Simulation summary

At the r²SCAN level, GaAlAs2:Si (P-4m2, [Si] = 6.8×10²⁰ cm⁻³, 6.25% of Ga sites) (periodically doped ordered alloy, neutral impurities, r2SCAN cell parameters from before doping, excluding SOC) (remark: not checked against measurements) shows a ΔE of the lowest split CBM level (doped minus undoped) of -0.224 eV, a spectral weight of the lowest CBM-derived level of 35 %, a dopant-induced shift of the second-lowest CBM sublevel of -0.066 eV, a spectral weight carried by the second-lowest level arising from the conduction-band-edge splitting of 48 %, a shift ΔE of the third-lowest CBM-derived level upon doping of 0.031 eV and a spectral weight of the third-lowest level of the split bottom of the conduction band of 12 %.

At the TASK on r2SCAN geometries level, AlN (hexagonal, P63mc) with 2.78% C occupancy on the Al site (1.3×10²¹ cm⁻³) (periodic array of neutral dopants, undoped r2SCAN lattice, site symmetry m, no SOC) (remark: not checked against measurements) shows a doping-induced shift of the lowest majority-spin CBM sublevel of -0.384 eV, a spectral weight of the lowest sublevel of the split conduction band edge (majority spin) of 62 %, an energy shift upon doping of the second-lowest majority-spin level of the split conduction band minimum of 0.538 eV and a share of spectral weight in the second-lowest sublevel of the split CBM, majority spin of 33 %.

At the LAK on r2SCAN+rVV10 geometries level, 2H-MoSe2 (P63/mmc) with F on 2.08% of the Se sites (6.7×10²⁰ cm⁻³) (bulk layered crystal, periodic array of neutral dopants, at the undoped r2SCAN+rVV10 lattice, site symmetry m, no spin-orbit coupling) (remark: not checked against measurements; another form is close in energy, and other methods may prefer it) shows a doping-induced shift of the lowest majority-spin CBM sublevel of -0.041 eV, a spectral weight of the lowest sublevel of the split conduction band edge (majority spin) of 35 %, an energy shift upon doping of the second-lowest majority-spin level of the split conduction band minimum of 0.015 eV and a share of spectral weight in the second-lowest sublevel of the split CBM, majority spin of 46 %.

According to TASK on r2SCAN+rVV10 geometries, γ-InSe (R3m) with Sn on 6.25% of the In sites (1.1×10²¹ cm⁻³) (bulk layered crystal, periodic array of neutral dopants, site beside 3 Se and 1 In (in its layer's upper half, along z), at the undoped r2SCAN+rVV10 lattice, site symmetry 3m, no spin-orbit coupling) (remark: not checked against measurements; another form is close in energy, and other methods may prefer it; its carriers are neither clearly free nor bound; the conduction band edge is ill-defined) has a doping-induced shift of the lowest level of the split conduction band edge (minority spin) of -0.572 eV, a spectral wt. (lowest CB-edge sublevel, minority spin) of 34 %, a doping-induced shift of the second-lowest level of the split conduction band edge (minority spin) of 0.121 eV and a spectral weight of the second-lowest CBM-derived level (minority spin) of 63 %.